First-principles data

Within HSE06 fit to orders, rhombohedral WIn3O6 [R-3] (transition: Néel) (remark: above the gap, and may be far too high) is found to have a magnon bandwidth by the fit to orders in HSE06 of 193 meV.